## H at an O vacancy site in amorphous Ga Zn oxide with Ga and Zn in the atomic ratio 2:1
HSE06 (relaxed in HSE06) results
remark: a learned potential made the glass; not checked against measurements
inter-site standard deviation of the lowest single-step barrier, metal-bound H to hydroxyl, charge +1: 0.32 eV
std. dev. of the lowest single-hop energy barrier over sites, H migration among metal sites, charge state +1: 0.65 eV